Computed values

MgSO4 (Cmcm)
functional: DFT (PBE)
effective mass of electrons: 0.50 m_e

barium lead titanium oxide BaPbTi2O6 (No. 123)
functional: DFT (PBE)
ρ_calc: 6.951 g/cm3
nearest-neighbor distance averaged over all atoms: 2.165 Å
lattice parameter a: 5.658 Å
lattice parameter c: 4.002 Å
mean distance between the lead site and the 12 closest atoms: 2.824 Å

Ag-Zn compound AgZn (No. 187)
functional: DFT (PBEsol)
ρ_calc: 9.346 g/cm3
nearest-neighbor distance averaged over all atoms: 2.729 Å
lattice parameter a: 2.860 Å
lattice parameter c: 4.346 Å
shortest interatomic distance involving Ag: 2.729 Å

wurtzite CdSe, (0001)-plane biaxial strain: -2.4%
functional: DFT (PBE)
directionally averaged hole effective mass (harmonic mean): 0.169 m_e
energy relative to the unstrained structure: 9.097 meV per atom
half-trace of the in-plane stress tensor (compression negative): -1.931 GPa
expt.: unstrained CdSe (P63mc): hole mass = 0.6 m_e (density-of-states)

BaSrHfRuO6 (No. 216)
functional: r²SCAN+rVV10
N(E) within ~0.2 eV of EF: 0.268 states/eV per atom
spin polarization near the Fermi level: -100 %
largest local magnetic moment (spin contribution): 1.442 μB

Ge2SbAlTe5 (No. 156), at 1 GPa
functional: rev-vdW-DF2
lattice parameter a: 4.158 Å
lattice parameter c: 16.70 Å
ρ_calc: 6.190 g/cm3
nearest-neighbor distance averaged over all atoms: 2.896 Å
minimum first-shell coordination distance d_min of Ge: 2.902 Å
relative volume change: -2.348 %

cesium copper sulfide CsCu3S2 (No. 164), -3% uniaxial deformation along [1-100]
functional: HSE06 hybrid DFT
computed direct gap Eg,dir: 2.586 eV

BaSrF2Cl2 (No. 74), +1% uniaxial deformation along [010]
functional: r²SCAN+D4
effective mass of electrons: 0.57 m_e

FeCl3, sheet
functional: DFT (PBE)
remark: doubtful
directionally averaged hole effective mass (harmonic mean): 4.624 m_e

HfZrSiGeTe8, free-standing 2D crystal, +1% uniaxial strain along the shortest lattice vector
functional: r2SCAN meta-GGA
directionally averaged hole effective mass (harmonic mean): 0.404 m_e
energy relative to the unstrained structure: 0.814 meV per atom
2D uniaxial stress σ (positive in tension): 0.697 N/m

Al-Sn compound AlSn (No. 187), -1.5% uniaxial deformation along [0001]
functional: DFT (PBE)
avg. transverse strain εT: 0.378 %

Y-Sc-Cu compound Y3ScCu4 (No. 229), (001)-plane biaxial strain: +3%
functional: DFT (PBEsol)
half-trace of the in-plane stress tensor (compression negative): 3.758 GPa